Computed values

Q: What does HSE06 give for a Si atom (bonded to 4 O at 1.60 to 1.65 Å; 4.8 Å from the defect's centre; 3.0 Å into the amorphous SiO2 from the interface) at interstitial H (charge +1; 4.8 Å into the amorphous SiO2 from the interface) in a stack of SiO2/Si(001) (model 3) (remark: one small model of the interface)?
A: The silicon partial atomic charge (IAO scheme, ground state) is 1.84 e.